First-principles data

Crystal & Space group & Theory & Calculated bandgap [eV] \\
\hline
Hf4CN3 & P4/mmm & DFT-HSE06 & 0.0 \\